Calculated properties

Cl-Si(100) surface (2×1, 1 Cl on each dimer atom), etch step Cl2(g) → Cl (on the site's neighbour Si) + Cl (on the site's own Si), with the surface's Si-Si (the named bond) parted (the first reaction of Cl2 near the Si-Si dimer bond of (*O)(*Si)(*SiCl)SiCl; O inserted in one of its back bonds), 1.18 nm² cell by transition-state theory on rev-vdW-DF2//r2SCAN+rVV10 (remark: r2SCAN+rVV10 missed its lab check on barriers; another bond may react more easily) => log₁₀ of the barrier-crossing rate (s⁻¹ per free site) from the gas phase at 25 °C and 1 Torr -2.5, log₁₀ of the barrier-crossing rate (s⁻¹ per free site) from the gas phase at 250 °C and 1 Torr -0.3, log₁₀ of the barrier-crossing rate (s⁻¹ per free site) from the gas phase at 600 °C and 1 Torr 0.9, log10 of the forward rate constant (s⁻¹) at 25 °C, starting from the adsorbed reactant 4.2, log10 of the forward rate constant (s⁻¹) at 250 °C, starting from the adsorbed reactant 7.4
asymmetric 92° grain boundary (1 1 1)/(-1 5 -4) in C49 ZrSi2 by LAK + Landauer transport (remark: the same calculation in r2SCAN missed its lab check on pure metals' clean boundaries; a lower structure may exist) => specific resistance (resistance × area) 4.52 fΩ m², mean reflection coefficient for electrons arriving from the (1 1 1) grain 59.7 %, mean reflection coefficient for electrons arriving from the (-1 5 -4) grain 62.6 %, Landauer conductance per unit area 0.1353 ×10¹⁵ S/m²
dissociative attachment of an electron to the isolated 1:1 pyridine adduct of BF3 to give the BF3⁻ anion and free pyridine, py: pyridine by B2GP-PLYP-D3(BJ)//ωB97X-D3(BJ) (remark: not checked against measurements) => thermochemical threshold Eth(0 K) 1.58 eV
gaseous FeCp(CO), name: carbonyl(cyclopentadienyl)iron by r2SCAN-D4//ωB97X-D3(BJ) (remark: a ground state's spin is unsure) => IP_ad 7.41 eV
O vacancy in the vicinity of the a-InGa3Zn2O8/a-HfO2 interface, 0.7 Å into the amorphous InGa3Zn2O8 from interface 1, total charge 0, reaction: the O vacancy + H2 → 2 H on its cations by DFT-HSE06 (remark: one path at one site in one model; an end point may not be fully relaxed; may include a change elsewhere in the stack; not checked against measurements) => energy of the initial state with respect to the neutral site plus free H2 0.38 eV, ΔETS vs. neutral site + H2(g) 1.81 eV
substitutional S on Si sites at the (011) twin boundary of C54-TiSi2, one solute atom per 1.13 nm², with a the shortest axis and c the longest by DFT-PBEsol (remark: not checked against measurements) => Rice-Wang ΔW_sep per solute, no solute migration to a better surface site after cleavage (< 0 embrittling) -1.39 eV
cubic CoSi2 [Fm-3m], fluorite-type structure, in biaxial tension in (111), equal strains in the plane, free along its normal by DFT-r2SCAN (remark: past the first instability in r2SCAN) => ρv² of the softest acoustic branch as q → 0 (ε_biaxial = 6%) 7.7 GPa, ρv² of the softest acoustic branch as q → 0 (ε_biaxial = 10%) -32.6 GPa, ρv² of the softest acoustic branch as q → 0 (ε_biaxial = 16%) -148.9 GPa
β-Ga2O3:B (C2/m) with [B] = 1.6×10²¹ cm⁻³ (4.17% of the Ga sites), periodic array of neutral dopants, site beside 4 O, at the undoped r2SCAN lattice, site symmetry m, no spin-orbit coupling by DFT-r2SCAN (remark: the same calculation in HSE06 missed its lab check; another form is close in energy, and other methods may prefer it; other states lie between the host-like edges) => theoretical ΔEg on doping (host-like band edges) 0.005 eV